Computed values

Within PBEsol, ordered Mg<sub>0.5</sub>Zn<sub>0.5</sub> [Pmma, No. 51] is found to have a density of states within about 0.2 eV of the Fermi level of 0.305 states/eV per atom and a mean Fermi velocity of 9.799 10⁵ m/s.